compound  symmetry  case  method  remark  result
corundum (Al₂O₃)  -  Cr_Al, in its lowest form at each charge  DFT-r2SCAN  the supercell may bias an open shell's anisotropy; not checked against measurements  dΔE_f/dε for (001) in-plane biaxial strain (positive in tension), q = -1, εF = 0 at the VBM -293 meV/%; strain derivative of the defect formation energy for uniaxial stress along [100] (tensile strain positive), charge state -1, EF at the VBM, minimum over defect orientations -128 meV/%; max. dE_f/dε over orientations (uniaxial stress ∥ [100], tensile ε > 0, q = -1, EF = E_VBM) -80 meV/%
wurtzite-type AlN with beryllium substituted on 16.7% and germanium on 16.7% of the cation sites  -  stress-free, one quasi-random Al32Be8Ge8N48 cell  r2SCAN+rVV10  not checked against measurements  a-axis lattice parameter 3.066 Å; c lattice parameter 4.935 Å
α-quartz SiO2  P3221  Ir on Si's site, net spin 1 μB at charge +2 and 0 μB at charge +1  HISS  such values missed their lab check  relaxation energy in charge state +2, from the equilibrium geometry of charge state +1 1.14 eV; Huang–Rhys factor on the q = +2 potential energy surface, starting from the q = +1 structure 42; effective phonon frequency ħΩ for charge state +2 in the +2/+1 configuration coordinate diagram 20 meV; relaxation energy in charge state +1, from the equilibrium geometry of charge state +2 1.27 eV; Huang–Rhys factor on the q = +1 potential energy surface, starting from the q = +2 structure 39; effective phonon frequency ħΩ for charge state +1 in the +2/+1 configuration coordinate diagram 26 meV
glassy InGaZnO₄  -  In atom (bonded to 5 O and 1 H; to 6 O without the defect; 2.06 Å from the defect) (the higher in shift of 2 such) at an O vacancy holding two H (charge 0; as two H on metals; the missing O was bonded to 3 In and 1 Ga; nearest metals Ga at 1.7 Å, In at 2.1 Å, In at 2.3 Å, In at 2.6 Å and Zn at 3.4 Å)  DFT-r2SCAN  not checked against measurements; a learned potential made the glass; with the core hole its sign may differ  In 1s binding energy shift in the initial-state approximation, relative to the In mean in the pristine film 0.37 eV; In 1s binding energy shift without final-state effects, relative to the same atom in the absence of the defect 0.49 eV
amorphous oxide of Ga and Zn in the atomic ratio 1:2  -  O vacancy (charge +1; the missing O was bonded to 2 Ga and 2 Zn; nearest metals Zn at 1.7 Å, Ga at 1.8 Å, Ga at 2.2 Å, Zn at 2.9 Å and Ga at 3.6 Å)  DFT-r2SCAN  not checked against measurements; a learned potential made the glass; this form is never the stable one in HSE06  overall ESR hyperfine broadening from In, Ga and H nuclei (standard deviation σ) 43.1 mT; second-moment width √M2 of the full In, Ga and H ESR hyperfine envelope omitting the nucleus with the largest share of M2 1.8 mT; fractional spin participation ratio in a supercell of approximately 160 atoms 0.058
amorphous phase of In-Ga-Zn-O with 3:2:1 cation stoichiometry  -  O atom (bonded to 1 In, 1 Ga and 2 Zn at 1.85 to 2.39 Å), defect-free, quenched sample 1  LAK on r2SCAN geometries  such values missed their lab check; a learned potential made the glass  ¹⁷O QCC (C_Q) -2.41 MHz
fivefold-coordinated site on GaF₃(011̄2)  -  ligand transfer F* + AlCl(CH3)2 → Cl* + AlF(CH3)2, which hands Cl to a top Ga atom (originally bonded to 5 F), 2.01 nm² cell  RPBE//r2SCAN+rVV10  r2SCAN+rVV10 missed its lab check on barriers; no saddle was found; the ligand ends on another atom  activation energy Ea, referenced to the adsorbed state 0.72 eV
bimolecular gas-phase insertion step SiCl₂ + MoO₂Br₂ → MoO₂(SiBrCl₂)Br  -  -  PW6B95-D3(BJ)//ωB97X-D3(BJ)  the same calculation in ωB97M-V missed its lab check on transition metals' reaction enthalpies; a species has a lower, rearranged form  ΔHr(T = 298 K) -106.9 kJ/mol
slab model of the orthorhombic Pca21 ZrO₂ (001) surface (free-standing, 6 cation layers)  -  polar axis c, 1×2 cell, with 1 × (F⁻ added on the positive face and O replaced by F on the negative face) per 53 Å² cell  HSE06 on r2SCAN+rVV10 geometries  this method missed its lab check; the k-mesh can miss a band edge  bulk-referenced IP on the positive side of the polarization 9.04 eV; ionization energy (IE) from the bulk VBM at the face with negative polarization charge 8.52 eV
amorphous oxide of In and Ga in the atomic ratio 3:1  -  O atom (bonded to 3 In and 1 Ga; 3.70 Å from the defect) at interstitial H (charge -1; as H on metal; nearest metals In at 1.8 Å, In at 1.9 Å, Ga at 2.8 Å, Ga at 3.2 Å and In at 3.5 Å)  DFT-r2SCAN  such values missed their lab check; a learned potential made the glass; usually not the lowest form at this charge  ¹⁷O QCC (C_Q) 2.90 MHz; electric field gradient asymmetry parameter 0.56
bare Pnma-NiSi(010) (shortest cell edge along b)  -  N atom (in C3H10AlN; bonded to 3 C and Al) of reacted AlH3(NMe3) (split into C3H11AlN (on Ni and Si) and H (on Si)), coverage 0.89 per nm²  r2SCAN ΔSCF on r2SCAN+rVV10 geometries  not checked against measurements; the thin slab distorts; the surface is metastable, as it has a lower form; other products may be lower; the hole is probably overscreened in this small cell  core-level N 1s binding-energy shift (relative to N bonded to 3 C and Al in gaseous AlH3(NMe3), after adding the adsorbate-free surface's work function) -0.42 eV; final-state (screening) part of the N 1s shift (relative to N bonded to 3 C and Al in gaseous AlH3(NMe3), after adding the adsorbate-free surface's work function) -1.86 eV
amorphous MoO3 with 4.1 OH per nm² (a model of molybdenum's native oxide)  -  reaction Ru(chd)(CO)3 → Ru(chd)(CO)2* + CO (Ru(chd)(CO)3 = tricarbonyl(1,3-cyclohexadiene)ruthenium), 1.46 nm² cell, gas at 10 Pa  transition-state theory on r2SCAN+rVV10  this method missed its lab check on sticking probabilities; an electron probably moves on adsorption; from a constrained structure, not a true saddle; one patch of a glass that a learned potential made; with estimated vibrations  log10(net TOF / s⁻¹) at 150 °C, without competing reactions -2.9; log10(net TOF / s⁻¹) at 250 °C, without competing reactions -2.7; log10(net TOF / s⁻¹) at 350 °C, without competing reactions -2.5; log10(net TOF / s⁻¹) at 450 °C, without competing reactions -2.4
gas-phase dissociative ionization e⁻ + SnMe3I → SnMe2I⁺ + CH3 + 2 e⁻  -  -  r2SCAN-D4//ωB97X-D3(BJ)  not checked against measurements  thermochemical onset at 0 K 9.46 eV
HfO₂ in space group Pca2₁ (No. 29)  -  (001) film at +2% biaxial strain, single domain, axis 1 the long one and 3 along the polarization as counted from fluorite  DFT-PBEsol  not checked against measurements  elastic stiffness constant C11 275 GPa; elastic stiffness constant C22 374 GPa; elastic stiffness constant C33 355 GPa; elastic stiffness constant C23 111 GPa; elastic stiffness constant C13 78 GPa; elastic stiffness constant C12 88 GPa
amorphous phase of In-Ga-Zn-O with 1:1:2 cation stoichiometry  -  Zn atom (bonded to 3 O; to 4 O without the defect; 1.65 Å from the defect) at an O vacancy (charge 0; the missing O was bonded to 1 Ga and 2 Zn; nearest metals Ga at 1.5 Å, Zn at 1.6 Å, Zn at 1.7 Å, Zn at 3.2 Å and Ga at 3.3 Å)  LAK on r2SCAN geometries  such values missed their lab check; a learned potential made the glass  ⁶⁷Zn quadrupolar coupling constant C_Q 17.6 MHz
4H-SiC  -  Co_Si, 4H polytype, hexagonal (h) Si site, charge +1, no free-carrier scattering, averaged over directions  r2SCAN + T-matrix and Boltzmann transport  this method missed its lab check on dopants that give free carriers; the defect's scattering is probably a little low  defect density required to reduce the lattice thermal conductivity by 10% at 300 K 6.8e+18 cm⁻³; defect density required to reduce the lattice thermal conductivity by 50% at 300 K 1.3e+20 cm⁻³